Q: What does GGA-PBE give for In$_{2}$NSb in P3m1?
A: The enthalpy of formation is 0.2 eV atom⁻¹.

Task: estimate the GGA-PBE result for PbCP2H5I3 in Amm2.
Answer: enthalpy of formation 0.0 eV atom⁻¹

Q: What does rev-vdW-DF2 give for InB5N6 in Cm (remark: doubtful: it includes the strain energy of another functional's geometry)?
A: The enthalpy of formation is -0.8 eV atom⁻¹.

Task: estimate the LDA result for Zn2AsBr in #156 (remark: doubtful: it includes the strain energy of another functional's geometry).
Answer: enthalpy of formation -0.3 eV atom⁻¹

Q: What does PBE+D3(BJ) give for InSb$_{3}$Se$_{3}$Te$_{3}$ in Cm?
A: The enthalpy of formation is -0.2 eV atom⁻¹.

Task: estimate the GGA-PBE result for NbP in P6$_{3}$/mmc (remark: doubtful: it includes the strain energy of another functional's geometry).
Answer: enthalpy of formation -0.8 eV atom⁻¹

Q: What does PET-OMat-S (machine-learned potential) give for WCuKN$_{2}$ in P$\bar{4}$m2?
A: The enthalpy of formation is 0.1 eV atom⁻¹.

Task: estimate the GGA-PBE result for HfPbBa$_{2}$O$_{6}$ in P4/mmm.
Answer: enthalpy of formation -2.5 eV atom⁻¹